[r2SCAN with HSE06 band edges] ceria (CeO2) in Fm-3m, Ag on Ce's site (remark: less sure for a partly filled d or f shell; r2SCAN misplaces the host's 4f levels; a charge may not be stable; the host's gap may be too narrow): transition level above valence band (-1/-2) = 1.91 eV, transition level below conduction band (-1/-2) = 1.72 eV, transition level above valence band (-2/-3) = 1.98 eV, transition level below conduction band (-2/-3) = 1.65 eV
[hybrid DFT (HSE06)] amorphous ZrO₂ on an amorphous Al₂O₃ substrate, O atom (bonded to 3 Zr at 2.00 to 2.10 Å; 2.5 Å from the defect's centre; 1.5 Å into the amorphous ZrO2 from the interface) at an O vacancy (charge 0; 1.9 Å into the amorphous ZrO2 from the interface) in a stack (remark: one small model of the interface): intrinsic-atomic-orbital (IAO) charge of O (ground state) = -0.74 e
[DD-PBE0 on HSE06 geometries] AlN, Li–Ti defect pair (Li_Al–Ti_Al), charge +1, spin 1, about C1 symmetry, nucleus: Ti with 4 N at 1.84 to 1.94 Å, part of the defect, 5.0 Å from the atom with the most spin (remark: transition-metal guests' couplings missed their lab check; the ground state is unsure): isotropic ⁴⁷Ti hyperfine coupling a = -0.27 MHz, axial ⁴⁷Ti hyperfine coupling b (A∥ = a + 2b) = 0.05 MHz
[RPBE] O diffusion along the Σ5 (210)[001] symmetric tilt grain boundary in fcc Ir (remark: the same calculation in r2SCAN missed its lab check): migration barrier of the interstitial O (along [001]) = 1.02 eV, migration barrier of the interstitial O (along [1-20]) = 1.02 eV
[r2SCAN+rVV10] amorphous-phase GeO₂, one N2 molecule, at one cell's bottleneck, in a ring of 8 Ge and 8 O atoms, centred 2.1 Å from the nearest atom of the undisturbed glass, closest contact N to O 2.56 Å (remark: not checked against measurements; a learned potential made the glass; the top is approximate, as no saddle converged): barrier to permeation (highest point of the easiest path through the glass, relative to the free gas) = 0.65 eV, barrier to diffusion (highest point of the easiest path through the glass, relative to the lowest site) = 0.94 eV, zero-point correction to the barrier to permeation = 0.05 eV
[DFT (r2SCAN)] NV₂ in P-31m, no. 162, In substituting for N, lowest-energy inequivalent site (remark: not checked against measurements): solution energy (against bulk In and N2) = 9.52 eV
[r2SCAN+rVV10//rev-vdW-DF2] adlayer of Me-amd on Al-terminated NiAl(100), 1.0 nm² cell, Me-amd: N,N'-dimethylacetamidinate (remark: not checked against measurements): mean formation energy per adsorbate (1.0 per nm², against CH4(g), NH3(g) and H2(g)) = 2.01 eV, mean formation energy per adsorbate (2.0 per nm², against CH4(g), NH3(g) and H2(g)) = 2.09 eV, mean formation energy per adsorbate (3.0 per nm², against CH4(g), NH3(g) and H2(g)) = 2.30 eV, mean formation energy per adsorbate (4.0 per nm², against CH4(g), NH3(g) and H2(g)) = 2.85 eV
[r2SCAN ΔSCF on r2SCAN+rVV10 geometries] hydroxylated m-ZrO₂(-111) at a bridging OH coverage of 4.5 nm⁻², C atom (bonded to 3 H and C; one of 3 alike) of intact adsorbed NEt3, adsorption density 0.75 nm⁻² (remark: its lab check passed, but had no case like this): core-level C 1s binding energy (from the vacuum level of the adsorbate-free surface, calibrated to one measured line) = 290.01 eV
[HSE06 on r2SCAN geometries] amorphous GaZnO_x (Ga/Zn = 1/5), O atom (bonded to 2 Ga and 2 Zn at 1.84 to 2.48 Å), defect-free, melt-quenched sample 3 (remark: such values missed their lab check; a learned potential made the glass; the sign means little, as η is near 1): quadrupole coupling C_Q of ¹⁷O = 4.17 MHz
[PBEsol ΔSCF on r2SCAN geometries] MgO, B–F defect pair (B_Mg–F_O), charge 0, atom: B with 2 O at 1.46 to 1.47 Å and 3 Mg at 2.30 to 2.35 Å, part of the defect (remark: such values missed their lab check, which had only other elements): core-level B 1s binding-energy shift (relative to B on Mg's site at charge +1) = -3.08 eV
[HISS] polar orthorhombic HfO₂ in Pca2₁, no. 29, N substituting for O, O site surrounded by 3 Hf atoms averaging 2.10 Å away, m_tot(q = +1) = 0 μB, m_tot(q = 0) = 1 μB (remark: a lower electronic state was found; the carrier changes its orbital on the way; one vibration describes it poorly; from an extrapolated curve; such barriers missed their lab check, and real ones can be far lower): classical capture barrier from the configuration-coordinate curves (electron capture at charge +1) = 0.01 eV
[transition-state theory with Eckart tunneling on PW6B95-D3(BJ)//ωB97X-D3(BJ)] the gas-phase abstraction Rh(C2H4)2(acac) + Cl → Rh(CH3C(O)CHC(CH2)O)(C2H4)2 + HCl, acac: acetylacetonate (remark: not checked against measurements; a lower saddle may exist; the pair may be trapped as a complex): log10 of the rate constant in cm³ molecule⁻¹ s⁻¹ (100 °C, high-pressure limit) = -9.4, log10 of the rate constant in cm³ molecule⁻¹ s⁻¹ (200 °C, high-pressure limit) = -9.5, log10 of the rate constant in cm³ molecule⁻¹ s⁻¹ (300 °C, high-pressure limit) = -9.6, log10 of the rate constant in cm³ molecule⁻¹ s⁻¹ (400 °C, high-pressure limit) = -9.8